Computed values

compound & case & method & remark & Fermi level position above the GaN VBM where the stable charge state changes between +1 and 0 [eV] \\
\hline
a Ga vacancy near the interface of HfO2 on GaN(0001) & 6.1 Å into the GaN from interface 1, the Ga face, (0001), of GaN against HfO2, at a site bonded to 4 N & r2SCAN & one site in one model; a metastable level in HSE06; a broken-symmetry spin state; the same calculation in HSE06 missed its lab check & 0.10 \\